Calculated properties

Crystal; Functional; Remark; Result
I4/mmm Bi2O2Se(112) on P63/mmc InGaO3(0001); r²SCAN+rVV10; -; "work of separation 1.05 J/m^2; smallest cross-interface atomic separation 1.87 Å; dipole potential step across the interface -0.78 eV"
I-42d ZnGeAs2(110) on I-42d CuGaSe2(110); r²SCAN+rVV10 with HSE06 band edges; not checked against measurements; "Ev(ZnGeAs2) - Ev(CuGaSe2) 0.46 eV; Ec(ZnGeAs2) - Ec(CuGaSe2) 0.12 eV"
Fm-3m HfN(100) on P-3m1 MgBr2(0001); r²SCAN+rVV10; this method failed a lab check: work of separation; work of separation 0.40 J/m^2
monoclinic MgGeO3(110) covered by tetragonal ZrSiSe(001); r²SCAN+rVV10 with HSE06 band edges; this method failed a lab check: a barrier's change between two metals on one substrate; "φBn 1.24 eV; φBp 3.35 eV"
Tl(0001) bonded to Si-terminated W5Si3(110) (W5Si3 structure); r²SCAN+rVV10; -; "work of separation 1.15 J/m^2; work of adhesion (capped at twice the metal surface energy) 0.94 J/m^2; equilibrium contact angle 0 deg; interfacial distance 2.15 Å"
amorphous Al0.9Ca0.1O1.45 on 4H-SiC; r²SCAN with hybrid band edges; "a learned potential made the glass; this method failed a lab check: barrier for electrons"; conduction band offset (Al0.9Ca0.1O1.45 minus 4H-SiC) 0.783 eV
hexagonal InGaO3(0001) covered by cubic Co2MnSi(111); r²SCAN+rVV10 with HSE06 band edges; this method failed a lab check: a barrier's change between two metals on one substrate; "φBn -0.13 eV; φBp 3.43 eV"
rhombohedral YOF(0001)/monoclinic PbTi3O7(001) heterojunction; r²SCAN+rVV10 with HSE06 band edges; -; "Ev(YOF) - Ev(PbTi3O7) -0.79 eV; Ec(YOF) - Ec(PbTi3O7) 2.58 eV"